Calculated properties

Within PBEsol, a neutral Ga-on-Zn antisite defect in GaZnTi$_2$ in P4/mmm (relative to the pure elements, supercell of 32 atoms) is found to have a formation energy E$_f$ of -0.58 eV.

A neutral La vacancy defect (17-fold site) in Ga$_3$NiLa$_4$ in Pmm2 (relative to the pure elements, supercell of 32 atoms) was studied in PBEsol, where its formation energy E$_f$ equals 2.67 eV.

Within PBEsol, a neutral Ir interstitial in La2Ir4GeSi3 in P-4m2 (30-atom cell, from the pure elements) is found to have a formation energy E$_f$ of 2.54 eV.

A neutral As vacancy defect (site 3 of 4) in In$_7$P$_2$As$_4$Sb in P1 (relative to the pure elements, supercell of 42 atoms) was studied in N12 (remark: doubtful: it includes the strain energy of another functional's geometry), where its formation energy E$_f$ equals 2.57 eV.